Q: What does HSE06 hybrid DFT give for a slab cut parallel to the (110) plane of Ga2NP (~9 Å thick, indexed on the ordered crystal's axes, outermost P replaced by Sb)?
A: The computed E_g^dir is 2.266 eV.